Calculated properties

formula & system & theory & remark & P 2p BE shift vs. pristine crystal [eV] \\
\hline
3C-GaP & indium replacing gallium, charge 0, atom: P with 3 Ga at 2.35 Å and 1 In at 2.50 Å, 2.5 Å from the defect & PBEsol ΔSCF on r2SCAN geometries & such values missed their lab check, which had only other elements; one k-point can split like atoms by about 0.3 eV & -0.09 \\